DFT results

1. gas-phase reaction NiCl2(AsH3)⁻ → NiCl(AsH3) + Cl⁻: ωB97M-V//ωB97X-D3(BJ) (remark: not checked against measurements) ΔE_diss(0 K) 1.90 eV
2. amorphous In-Ga-Zn oxide (In:Ga:Zn = 1:1:2), O atom (neighbours Ga at 1.84 Å (which has 5 O), Zn at 1.98 Å (4 O), In at 2.11 Å (5 O), In at 2.35 Å (6 O)), defect-free, quenched sample 3, 1 eV broadening, energy scale calibrated to ZnO's measured peak: r2SCAN with a full core hole (remark: such values missed their lab check; a learned potential made the glass) O K-edge onset energy (σ = 0.25 Mb) 532.33 eV, E_centroid (O K-edge XAS, 528–548 eV) 538.79 eV, location of the 1st of 2 maxima in the O K-edge absorption cross-section 535.6 eV, O K-edge NEXAFS peak energy (2nd peak out of 2) 541.9 eV
3. bare (10-10) surface of AlN, etch step Br2(g) → Br (on 1 Al and 1 N) + Br (on 1 Al) (Br2 breaking its Br-Br bond), simulation cell of 0.93 nm²: r2SCAN+rVV10 (remark: not checked against measurements; a lower path may exist) activation barrier relative to the adsorbed reactants 0.09 eV, transition state energy E_TS referenced to the free reactants -1.50 eV, reverse barrier 1.24 eV
4. tetragonal (P42/nmc) ZrO2 with Gd on 12.5% of the cation sites and Nb on 12.5% of the cation sites, stress-free, one quasi-random Zr24Gd4Nb4O64 cell: r2SCAN+rVV10 ECN(Gd) 7.8, mean Gd bond length 2.344 Å, ECN(Zr) 6.7, mean Zr bond length 2.155 Å, ECN(Nb) 4.3, mean Nb bond length 1.913 Å
5. 4H-CSi (P63mc), cobalt on the silicon site, site 2b, first coordination shell 4 × C, average site–C distance 1.89 Å: r²SCAN number of unpaired electrons per defect of charge +1 0.0, number of unpaired electrons per defect of charge 0 1, number of unpaired electrons per defect of charge -2 3, m_loc(Co), q = 0, PAW-sphere projection 0.83 Bohr magnetons, m_loc(Co), q = -2, PAW-sphere projection 2.19 Bohr magnetons
6. bare cubic TaN(100), distorted, reaction H2 → H* + H* (on the surface's metal atoms), A = 1.54 nm² per cell: r2SCAN+rVV10 (remark: a structure isn't fully relaxed; the ideal slab's distortion is peculiar to this cell) H-H distance at the transition state, for a bond that the reaction breaks 1.07 Å, lower bound on the magnitude of the imaginary vibrational frequency at the transition state 758 cm⁻¹, ΔZPE‡ relative to the separated reactants 0.04 eV
7. pristine Mo(110) against hydroxylated m-ZrO2(-111) carrying 4.5 μ-OH per nm², initial uptake of MoO2Cl2 after the inhibitor ethanol (100 Pa; a layer with a one-molecule gap in each cell wherever it stays), at 10 Pa precursor: transition-state theory on optB88-vdW//r2SCAN+rVV10 (no better than guessing on published processes) (remark: r2SCAN+rVV10 missed its lab check on sticking probabilities; first steps on ideal surfaces, not a film's selectivity; this approach missed its lab check on selectivity; uptake on Mo(110) is rough) log10[uptake rate on Mo(110) / uptake rate on ZrO2] at 250 °C 0.0
8. a-InGaZnO4 model prepared by cooling at 270 K/ps, O atom (bonded to 1 Ga and 2 Zn; to 1 Ga and 3 Zn without the defect; 3.06 Å from the defect) at interstitial H (charge -1; as H on metal; nearest metals Zn at 1.6 Å, In at 2.1 Å, Ga at 2.3 Å, Ga at 2.9 Å and Ga at 3.0 Å): r²SCAN (remark: not checked against measurements; a learned potential made the glass; usually not the lowest form at this charge; without the cell's charged background, about 0.2 eV higher per unit of positive charge; with the core hole its sign may differ) initial-state chemical shift of the O 1s binding energy from its mean in the defect-free film -0.88 eV, change in the atom's initial-state O 1s binding energy on introducing the defect -0.20 eV
9. the reaction Ir(EtCp)(cod)* → Ir(cyclo[CCH2CH2CHCHCH2CH2CH])(EtCp)* + H* on Ir(111) precovered with 0.6 (EtCp) per nm², 1.61 nm² cell, cod: 1,5-cyclooctadiene: harmonic transition-state theory on optB88-vdW//rev-vdW-DF2 (remark: the same calculation in rev-vdW-DF2 missed its lab check on clean surfaces' barriers; any barrier to entering the layer is left out; may be too fast, as any rise to the separated fragments isn't counted) decadic logarithm of the reactive sticking coefficient at 300 °C in the absence of blocking by the layer 0.0
10. trivalent Si center back-bonded to two N atoms and one O atom near the Si(001)/Si4O5N2 interface, 1.9 Å into the amorphous Si4O5N2 from interface 1, total charge +1, reaction: Si-H + H on an anion → bare Si + H2: HSE (remark: one path at one site in one model; the bonds that change differ from those named; not checked against measurements) E_TS − [E(DB⁰) + E(H2, gas) + E(h⁺ at Si VBM)] -0.06 eV, energy of the reaction end point, taking the isolated charge-neutral dangling bond plus H2(g) plus a hole at the silicon VBM as zero -1.18 eV
11. hydroxylated α-cristobalite SiO2(101) (4.9 OH/nm², single silanols), etch step (*NH)(*O)2SiF + HF(g) + NH3(g) → (*NH)(*O)SiF2 + *OH + NH3(g) (HF breaking the Si-O back bond, with NH3 as the proton's relay; NH in place of one of the site's O neighbours), simulation cell of 1.63 nm²: HSE06-D3(BJ)//r2SCAN+rVV10 with a CCSD(T) cluster correction (remark: r2SCAN+rVV10 missed its lab check on barriers; a barrierless path may exist; the saddle may be that of another motion) transition state energy E_TS referenced to the free reactants -0.18 eV, reverse activation barrier measured from an intermediate state 0.18 eV
12. bare RuAl(110) surface, intact adsorbed TiF4, surface coverage 1.00 nm⁻²: r2SCAN on r2SCAN+rVV10 geometries work function after adsorption 5.36 eV
13. β-N4Si3, tin on the silicon site, charge -1, spin 1/2, about Cs symmetry, nucleus: Sn with 4 N at 2.03 to 2.11 Å, part of the defect and with the most spin: HSE (remark: this charge is never the stable one) N↑ − N↓ in the atom's Voronoi cell 0.407 electrons, PAW-sphere s spin population of the atom 0.231 electrons, spin-up minus spin-down p occupation in the atom's PAW sphere 0.075 electrons, integrated d spin density inside the atomic PAW sphere 0.029 electrons, f-orbital spin population in the atom's PAW sphere 0.020 electrons
14. amorphous oxide with a metal composition of In:Ga:Zn = 10:1:1, O atom (bonded to 4 In; 3.30 Å from the defect) at an O vacancy (charge +2; the missing O was bonded to 4 In; nearest metals In at 2.2 Å, In at 2.5 Å, In at 2.6 Å, In at 2.6 Å and In at 3.7 Å): r²SCAN (remark: such values missed their lab check; a learned potential made the glass) ¹⁷O quadrupole coupling constant (C_Q) -3.06 MHz, electric field gradient asymmetry parameter 0.10
15. isolated silver atom adsorbed on pristine monoclinic HfO2(-111), not reacted with the substrate: HSE06+D3(BJ)//r2SCAN+rVV10 (remark: the same calculation in r2SCAN+rVV10 missed its lab check) single-atom adsorption strength relative to the gas-phase atom (higher = more strongly bound) 0.81 eV
16. cubic AsB (F-43m), gallium on the boron site, neutral point defects, number density 1·10²⁰ cm⁻³: PBEsol (partly with r2SCAN force constants) + T-matrix and Boltzmann transport (remark: the same calculation in r2SCAN missed its lab check) avg. phonon-defect scattering rate (ΔIFC only, f = 1.5 THz) 0.094 ns⁻¹, avg. phonon-defect scattering rate (ΔIFC only, f = 2 THz) 0.33 ns⁻¹, avg. phonon-defect scattering rate (ΔIFC only, f = 3 THz) 2.8 ns⁻¹, avg. phonon-defect scattering rate (ΔIFC only, f = 4 THz) 45 ns⁻¹, avg. phonon-defect scattering rate (ΔIFC only, f = 6 THz) 37 ns⁻¹, avg. phonon-defect scattering rate (ΔIFC only, f = 8 THz) 18 ns⁻¹
17. (0001)-oriented α-Al2O3 with a hydroxylated surface (15.3 bridging OH sites/nm²), band of the O-H stretch of hydrogen-bonded OH bonded to two Al (2 modes per cell) at the reacting site before the step O-H* + HfCl4 → O-HfCl3* + HCl, in-plane cell area of 1.4 nm²: GGA-PBEsol mean bond length ⟨r⟩ of the stretching bonds 0.989 Å
18. AlFI(ads) → AlI(ads) + F(ads) on CoAl(110) with mixed Al/Co termination: harmonic transition-state theory on RPBE//rev-vdW-DF2 base-10 logarithm of the per-site reverse rate constant in s⁻¹ at 300 °C and unit coverages 11.8
19. substitutional nitrogen impurity (N_O) in an amorphous oxide of In and Zn in the atomic ratio 1:3, E_F = E_C, referenced to ½N2 and ½O2, O site with neighbors Zn (1.93 Å), Zn (1.96 Å), In (2.17 Å) and Zn (2.19 Å) in the pristine host: HSE (remark: a learned potential made the glass; not checked against measurements, and a related check on crystals missed; one site in one model) defect formation energy, q = +1 4.79 eV, defect formation energy, q = -1 3.93 eV
20. Si (Fd-3m), ordered alloy with arsenic at a site fraction x = 1/8 on the silicon sublattice, charge-neutral Si7As cell with P-43m symmetry, sheared on the (111) plane in the [11-2] direction, remaining stresses relaxed to zero: GGA-PBEsol shear component of the Cauchy stress at an imposed shear strain of 36.8% 5.04 GPa, shear component of the Cauchy stress at an imposed shear strain of 38.5% 4.93 GPa
21. aqueous-phase ligand exchange between [TiF(OH)3(H2O)2] and HF yielding [TiF2(OH)2(H2O)2] + H2O: ωB97M-V/SMD//B3LYP-D4 with 12 explicit outer waters plus a DLPNO-CCSD(T) correction found without them (remark: not checked against measurements, and ωB97M-V/SMD's mean absolute error on binding constants is 1.8 log units) logarithmic equilibrium constant log K at 25 °C 8.1
22. CoSi2, close-packed B-type step (triangular microfacet) on the (111) surface, C1 (fluorite) structure, non-reconstructed stepped (221) surface, whole Si-Co-Si sandwich outermost, one-layer steps between 10.8 Å terraces, energetically second most favourable edge in PBEsol halfway between the chemical potential limits, edge coordination down to 4 at Si, surplus of 1 Si per step period over crystal and terraces: GGA-PBEsol (remark: rough, as it depends on the slab's thickness; such dipoles came out smaller than the few measured ones) electric dipole moment of one repeat length of step (positive for work function change ΔΦ < 0) -0.021 D
23. amorphous In-Ga-Zn oxide (In:Ga:Zn = 5:1:3), In atom (bonded to 5 O; 3.36 Å from the defect) at an O vacancy holding two H (charge 0; as two H on metals; the missing O was bonded to 3 In and 1 Zn; nearest metals In at 1.9 Å, In at 2.5 Å, In at 2.5 Å, Zn at 2.6 Å and In at 3.6 Å): r²SCAN (remark: not checked against measurements; a learned potential made the glass; with the core hole its sign may differ) initial-state chemical shift of the In 1s binding energy from its mean in the defect-free film -0.09 eV, change in the atom's initial-state In 1s binding energy on introducing the defect 0.04 eV
24. WO2F2(ads) → WO2F(ads) + F(ads) on the W(110) surface: optB88-vdW//rev-vdW-DF2 (remark: the same calculation in rev-vdW-DF2 missed its lab check) reaction barrier measured from the adsorbed reactant 0.75 eV, energy of the activated complex relative to the reactant in the gas phase -2.95 eV